Computed values

## LaP7 (P2_1/c, No. 14)
G0W0 from r2SCAN (with r2SCAN's spin-orbit coupling added) results
calculated minimum direct band gap (G0W0+SOC): 1.56 eV
calculated offset of the smallest direct gap above the band gap in G0W0 with SOC: 0.12 eV

## ordered BeSn0.5Ge0.5Sb2 (I-4, No. 82)
perturbation theory (r2SCAN) results
electronic dielectric constant supplied to AMSET: 14.5

## HfBi2 (Pnnm)
r2SCAN+rVV10 results
crystallographic density Dx: 12.48 g/cm3
formation energy with respect to competing phases: 13 meV per atom
atomization energy per atom: 4.12 eV per atom
N(EF): 0.22 per eV per atom

## silver(I) tellurite (Ag2TeO3) (P2_1/c, No. 14)
Boltzmann equation in r2SCAN results
mean relative phonon linewidth at 300 K (BTE, r2SCAN): 16.63 %

## Y6N5 (C2/m, No. 12), (131) face
DFT (r2SCAN) results
electron work function: 2.24 eV

## Ca2HgTl (Fm-3m, No. 225)
DFT (r2SCAN) results
incompressibility: 40 GPa

## ZrMn6Ge6 (P6/mmm, No. 191)
DFT (r2SCAN) results
crystallographic density Dx: 7.74 g/cm3
formation energy with respect to competing phases: 4 meV per atom
atomization energy per atom: 4.00 eV per atom
N(EF): 0.27 per eV per atom

## alpha-quartz germanium oxide (P3_121, No. 152)
DFT (r2SCAN) results
formation energy from the elements: -1.76 eV per atom
observed: formation enthalpy = -558.35 kJ/mol, or -1.929 eV/atom (hexagonal, 298 K)